First-principles data

We ran HSE06 hybrid DFT on the (11-20) facet of intermetallic Co4PtNi in No. 191 (8.0 Å slab) (remark: doubtful: the cells may be in different spin or electronic states, so their differences needn't come from the stated change) and found that its total magnetic moment per atom is 1.6 μB per atom.
We ran DFT (PBEsol) on the (101) facet of Cu2CoBr4 (copper cobalt bromide) in No. 121 (14.8 Å slab) and found that its total magnetic moment per atom is 0.4 μB per atom.